Computed values

A neutral H-site vacancy in NaOH (P2_1/m) (H-rich) was studied in r2SCAN+rVV10 (remark: Another defect let the crystal relax to a form that is 4 meV per atom lower, so the crystal is unstable at 0 K, and these numbers are for the undistorted form), where its unrelaxed formation energy E_f equals 2.78 eV and its net moment change equals 1 Bohr magnetons.
Within r2SCAN meta-GGA, a neutral Li-site vacancy in lithium strontium iridium oxide (LiSr3IrO6) (C2/c) (Li-rich) is found to have an unrelaxed formation energy E_f of 3.68 eV.
A neutral Hf-site vacancy in c-Hf3N4 (Hf-rich) was studied in r2SCAN meta-GGA, where its unrelaxed formation energy E_f equals 11.92 eV and its net moment change equals 0.0 Bohr magnetons.
A neutral Cu-site vacancy in NiCu2Zn intermetallic (P4/mmm) (Cu-rich) was studied in r2SCAN meta-GGA, where its unrelaxed formation energy E_f equals 1.26 eV and its net moment change equals 0.0 Bohr magnetons.
Within r2SCAN meta-GGA, a neutral Rh-site vacancy in scandium rhodium boride (ScRh3B) (Pm-3m) (Rh-rich) is found to have an unrelaxed formation energy E_f of 2.20 eV and a net moment change of 0.0 Bohr magnetons.
A neutral O vacancy in In3Ga5O12 (Ia-3d) (O-rich) was studied in r2SCAN meta-GGA, where its unrelaxed formation energy E_f equals 4.87 eV and its net moment change equals 0.0 Bohr magnetons.
A neutral Ru-site vacancy in niobium ruthenium boride (NbRuB) (Pmma) (site 2f at 0.25 0.5 0.8, Ru-rich) was studied in r2SCAN meta-GGA, where its unrelaxed formation energy E_f equals 2.12 eV and its net moment change equals 0.0 Bohr magnetons.
Within r2SCAN+rVV10, a neutral S-site vacancy in ordered MgTe0.8S0.2 (I-4m2) (S-rich) is found to have an unrelaxed formation energy E_f of 4.86 eV and a net moment change of 0.0 Bohr magnetons.